Simulation summary

Compound	Space group	Method	Magnetic polarization J [T]	Spin polarization ratio at the Fermi level [%]
Y11Si10	I4/mmm	DFT (r2SCAN)	0.015	4
EuZnSi	P6$_{3}$/mmc, no. 194	DFT (r2SCAN)	1.24	93